First-principles data

Compound, Symmetry, System, Functional, Volume per atom [Å³/atom]
Y0.25La0.75B6, Pm-3m, random alloy, r2SCAN meta-GGA, 10.1